Simulation summary

decomposition of surface-bound Cu(C$_2$H$_5$) to surface-bound Cu(C$_2$H$_4$) and hydrogen adatom on Cu(111); RPBE//rev-vdW-DF2 (remark: the barrier may be too low, as DFT didn't follow the whole path); energy barrier for the surface reaction from the adsorbed initial state: 0.95 eV